Computed values

Task: estimate the HSE06+D3(BJ)//r2SCAN+rVV10 result for Al6 cluster adsorbed on Si(111) with 1 ML H (H to top Si atom ratio of 1:1) (unreacted with the surface) (remark: the same calculation in r2SCAN+rVV10 missed its lab check; a lower flat form between the capping groups may have been missed; a larger cell may hold a lower, longer shape; rests on an intact structure that is metastable against reacting with the surface; the flat form may be barely stable, or a saddle; the heaped form may be barely stable, or a saddle).
Answer: energy of the heaped or upright form less the flat-lying form -0.93 eV

Q: What does ωB97X-D3(BJ) give for the gas-phase formation of GaHF₂ and SiH₃SiH₂F from GaF₃ and Si₂H₆ via ligand exchange?
A: The reaction entropy at 298 K and 1 bar is 21.9 J/(mol K) and the zero-point contribution to the reaction enthalpy is 0.2 kJ/mol.

Q: What does r2SCAN+rVV10//PBE0-D3(BJ) give for the gas-phase reaction Hdmap → CH3NCH2CH(CH3)OH + CH3 (Hdmap: 1-dimethylamino-2-propanol) (remark: not checked against measurements)?
A: The reaction enthalpy at 298 K is 288.6 kJ/mol.

Task: estimate the B2GP-PLYP-D3(BJ)//ωB97X-D3(BJ) result for dissociative electron ionisation of an isolated GeCl₂(PH₃) molecule into GeCl(PH₃)⁺, atomic chlorine and 2 outgoing electrons (remark: not checked against measurements).
Answer: thermochemical threshold energy at 0 K 10.45 eV

Q: What does r2SCAN meta-GGA give for Zn on Pb's site in Pb2ZrTiO6 (R3m) (on the 3a site with 9 O neighbours at a mean 2.77 Å) (remark: this charge state isn't settled)?
A: The Bader charge of the Zn atom (defect charge +2) is 1.35 e, the Bader charge of the Zn atom (defect charge 0) is 1.30 e and the Bader charge of the Zn atom (defect charge -2) is 0.15 e.

Task: estimate the LAK on r2SCAN geometries result for an In atom (bonded to 5 O; to 6 O without the defect; 2.74 Å from the defect) at interstitial H (charge +1; as a hydroxyl; nearest metals In at 2.5 Å, In at 2.6 Å, In at 2.7 Å, In at 2.7 Å and In at 2.7 Å) in amorphous In2O3 (remark: such values missed their lab check, which had only other elements; a learned potential made the glass).
Answer: quadrupole coupling C_Q of ¹¹⁵In 367 MHz

Task: estimate the ωB97M-V//ωB97X-D3(BJ) result for gaseous Zn(Me-amd)2 (name: bis(N,N'-dimethylacetamidinato)zinc).
Answer: change in the cation's energy on relaxing from the neutral's geometry -0.20 eV

Task: estimate the B2GP-PLYP-D3(BJ)//ωB97X-D3(BJ) result for the gas-phase ion-pair formation e⁻ + HfCpF2 → HfCpF⁺ + F⁻ + e⁻ (remark: not checked against measurements).
Answer: thermochemical threshold energy at 0 K 9.88 eV

Q: What does HSE06 hybrid DFT give for a Si dangling bond (backed by three Si, a centre of the Pb family) near the interface of Si4O5N2 on Si(001) (0.9 Å into the Si from interface 1) (remark: one site in one model; this method failed its lab check)?
A: The transition level above valence band of Si (0/-1) is 1.08 eV.

Task: estimate the ωB97M-V//r2SCAN+rVV10 with a CCSD(T) cluster correction result for the reaction SiH2CH3* → SiH* + CH4(g) (elimination from an adsorbed fragment; the group's CH3 leaves with one of its own H atoms) at two bonded surface atoms (Ge-SiH2CH3 and Ge-H) on otherwise H-covered Ge(110) (1.36 nm² cell) (remark: not checked against measurements).
Answer: reaction energy (to the separated products) 2.04 eV, reaction energy (to the adsorbed products, before desorption) 1.89 eV and desorption energy of the gaseous product 0.16 eV

Task: estimate the scalar-relativistic r2SCAN result for an isolated Zr⁰–Lu⁰ atom pair (lowest electronic state found, the interaction energy over the bare nuclei's repulsion) (remark: not checked against measurements; r2SCAN's free Zr atom has a configuration that isn't the lowest in CCSD(T)).
Answer: screening function (1.1 Å apart) 0.00359, screening function (1.2 Å apart) 0.00247, screening function (1.3 Å apart) 0.00171, screening function (1.4 Å apart) 0.00117, screening function (1.5 Å apart) 0.000791 and screening function (1.6 Å apart) 0.000520

Q: What does HSE06+rVV10 on r2SCAN+rVV10 geometries give for one Y atom on free-standing monolayer 1H-WS2 with one S vacancy in the upper face (remark: the same calculation in r2SCAN+rVV10 missed its lab check)?
A: The binding energy (at its deepest site, against the free atom, positive if bound) is 5.66 eV, the energy relative to the free atom (at the transition state for passing through) is 2.19 eV, the energy relative to an adatom on the pristine sheet (at its deepest site) is -3.82 eV and the energy relative to an adatom on the pristine sheet (at the transition state for passing through) is 4.03 eV.

Task: estimate the one-shot HSE06 on r2SCAN+rVV10 orbitals and geometries result for a free-standing (110) film of 2 cation layers cut from α-PbO2-type (Pbcn) TiO2 (indexed on a 4.5 × 5.5 × 4.9 Å cell, bare) (remark: not checked against measurements; one-shot gaps come out too wide in this compound; the k-mesh can miss a band edge).
Answer: electron affinity (from the bulk band edge, mean of both faces) 3.34 eV

Q: What does r2SCAN with a full core hole give for an O atom (neighbours Ga at 1.96 Å (which has 5 O), Zn at 1.96 Å (4 O), Ga at 2.02 Å (5 O), Zn at 2.09 Å (5 O)) in a-InGaZnO₄ (defect-free, quenched sample 6, 1 eV broadening, energy scale calibrated to ZnO's measured peak) (remark: not checked against measurements; a learned potential made the glass)?
A: The peak cross-section of the O K-edge absorption (1st of 2 peaks) is 1.21 Mb and the peak cross-section of the O K-edge absorption (2nd of 2 peaks) is 0.76 Mb.

Task: estimate the detailed balance with unit sticking on optB88-vdW//rev-vdW-DF2 result for CH3CCH adsorbed on Co(0001) (remark: the same calculation in rev-vdW-DF2 missed its lab check on binding energies).
Answer: log10 of the desorption rate constant in s⁻¹ (200 °C) -10.5, log10 of the desorption rate constant in s⁻¹ (300 °C) -5.7 and log10 of the desorption rate constant in s⁻¹ (400 °C) -2.3

Q: What does r2SCAN meta-GGA give for the Σ = 9 (771)_1/(5̄5̄7)_2 asymmetrical tilt boundary about [11̄0] in f.c.c. iridium (remark: may depend on the cell's size)?
A: The radius of the largest interstitial hole, to the nearest nucleus is 2.15 Å.

Q: What does RPBE + a Boltzmann size-effect model give for B2 ScCu (Pm3̄m) (averaged over orientations, single crystal with fully diffuse surfaces) (remark: not checked against measurements; its bulk resistivity comes from a calculation that missed its lab check)?
A: The thin-film resistivity at 295 K (5 nm thick) is 29.5 μΩ cm, the thin-film resistivity at 295 K (10 nm thick) is 24.1 μΩ cm, the thin-film resistivity at 295 K (20 nm thick) is 21.5 μΩ cm and the thin-film resistivity at 295 K (50 nm thick) is 20.1 μΩ cm.

Q: What does r2SCAN-D4//ωB97X-D3(BJ) give for gaseous BH3(PH3) (name: trihydrido(phosphine)boron) (remark: not checked against measurements; the ion is at best metastable; a dipole-bound anion wouldn't show in this basis)?
A: The adiabatic electron affinity (the anion is in loosely held pieces) is -0.07 eV.

Q: What does r2SCAN+rVV10 give for the reaction Si-H + NH3 → Si-NH2 + H2 of one molecule with one Si-H bond in amorphous hydrogenated silicon carbonitride (a-SiCN:H) containing 21 at.% hydrogen (Si₄₆N₃₂C₂₆H₂₈ model) (at one 1.49 Å bond picked for a low transition state, with the attacked Si bonded to 1 H and 3 N, and the leaving H to 1 Si, with the molecule beside it, before it reacts) (remark: the glass is a bond-switching model)?
A: The distance from the attacked Si to the leaving H is 1.49 Å, the distance from the attacked Si to the molecule's N is 3.98 Å, the distance from the molecule's N to the transferred H is 1.02 Å and the distance from the leaving H to the transferred H is 4.13 Å.

Q: What does rev-vdW-DF2//r2SCAN+rVV10 give for the reaction SiHCl3(g) → SiHCl2* + Cl* (dissociative adsorption) at neighbouring atoms of two dimers in one row (bare Ge and bare Ge) on otherwise H-covered Si(001)-2×1 (2.36 nm² cell) (remark: r2SCAN+rVV10 missed its lab check on barriers)?
A: The activation barrier (from the adsorbed state) is 0.15 eV, the transition-state energy (relative to the separated reactants) is -0.26 eV, the reverse barrier is 1.61 eV and the overall barrier (largest rise from any state to a later one) is 0.15 eV.

Q: What does harmonic transition-state theory on optB88-vdW//rev-vdW-DF2 give for breakdown of CHCHCCHCH already adsorbed on Co/Si-terminated CoSi₂(110) into CHCHCCH* and CH* (remark: the same calculation in rev-vdW-DF2 missed its lab check on barriers)?
A: The log10 of the forward rate constant in s⁻¹ (200 °C) is -5.2, the log10 of the forward rate constant in s⁻¹ (300 °C) is -2.0, the log10 of the forward rate constant in s⁻¹ (400 °C) is 0.2 and the log10 of the backward rate constant in s⁻¹ (300 °C, per site at unit coverages) is 4.7.

Q: What does transition-state theory on optB88-vdW//r2SCAN+rVV10 give for the reaction HfCp(NMe2)3 → Hf(C5H5)(NMe2)2* + NMe2* (HfCp(NMe2)3 = (cyclopentadienyl)tris(dimethylamido)hafnium) on clean molybdenum (110) surface (1.12 nm² cell, gas at 10 Pa) (remark: r2SCAN+rVV10 missed its lab check on sticking probabilities; crowded by its periodic images; with estimated vibrations)?
A: The log10 of the net rate per site in s⁻¹, ignoring competing reactions (150 °C) is 4.1, the log10 of the net rate per site in s⁻¹, ignoring competing reactions (250 °C) is 4.0, the log10 of the net rate per site in s⁻¹, ignoring competing reactions (350 °C) is 3.6 and the log10 of the net rate per site in s⁻¹, ignoring competing reactions (450 °C) is 3.1.

Q: What does r2SCAN-D4//ωB97X-D3(BJ) give for dissociative electron capture by gaseous BH(OH₂) to form atomic hydrogen and B(OH₂)⁻ (a loose cluster of fragments) (remark: not checked against measurements; a structure keeps a stray imaginary mode; the neutral has a lower form)?
A: The thermochemical threshold energy at 0 K is -2.17 eV.

Task: estimate the r2SCAN+rVV10 result for a free-standing (001) slab of polar orthorhombic (Pca21) ZrO₂ with 6 cation layers (polar axis c, with 1 × (O added as a peroxide) on each face per 27 Å² cell, faces named by its polarization as cut) (remark: not checked against measurements; the film left that phase as it relaxed, and what it became depends on the search).
Answer: mean bond length of peroxide O bound to 2 cations (at the polarization's positive face) 2.21 Å and mean Bader charge of peroxide O bound to 2 cations (at the polarization's positive face) -0.68 e